Calculations on Mg3Pt3Ge2Sb in Imm2, no. 44 with r²SCAN yield a spectral width of the hyperbolic region of 0.00 eV, a chroma C* of 51, a lightness index L* of 86, an a* of -3, a b* component in CIE L*a*b* color space of 51 and a minimum ħω_p over polarizations of 5.15 eV.
Calculations on W5SiB2 in I4/mcm with r²SCAN yield a spectral width of the hyperbolic region of 0.00 eV, a chroma C* of 14, a lightness index L* of 84, an a* of 0.00, a b* component in CIE L*a*b* color space of 14 and a minimum ħω_p over polarizations of 5.12 eV.
Calculations on PdAs in Pm-3m with r²SCAN yield a spectral width of the hyperbolic region of 0.00 eV, a chroma C* of 8, a lightness index L* of 76, an a* of 6, a b* component in CIE L*a*b* color space of 6 and a minimum ħω_p over polarizations of 8.19 eV.
With r2SCAN+rVV10, we obtain for BaPb in Cmcm, no. 63 a spectral width of the hyperbolic region of 0.03 eV, a chroma C* of 6, a lightness index L* of 74, an a* of -1, a b* component in CIE L*a*b* color space of -6 and a minimum ħω_p over polarizations of 1.07 eV.
With r²SCAN, we obtain for SrCaPd2 in Fm-3m, no. 225 a spectral width of the hyperbolic region of 0.00 eV, a chroma C* of 14, a lightness index L* of 83, an a* of 1, a b* component in CIE L*a*b* color space of 14 and a minimum ħω_p over polarizations of 3.96 eV.
With r²SCAN, we obtain for Li2Sb in P-62c, no. 190 a spectral width of the hyperbolic region of 0.30 eV, a chroma C* of 1, a lightness index L* of 70, an a* of 0.00, a b* component in CIE L*a*b* color space of 1 and a minimum ħω_p over polarizations of 0.55 eV.
Calculations on RuO2 in P42/mnm with r²SCAN yield a spectral width of the hyperbolic region of 0.00 eV, a chroma C* of 21, a lightness index L* of 66, an a* of 7, a b* component in CIE L*a*b* color space of 19 and a minimum ħω_p over polarizations of 2.77 eV.
Calculations on LiCaCd in Cmcm with r²SCAN yield a spectral width of the hyperbolic region of 0.00 eV, a chroma C* of 4, a lightness index L* of 91, an a* of -1, a b* component in CIE L*a*b* color space of 4 and a minimum ħω_p over polarizations of 3.99 eV.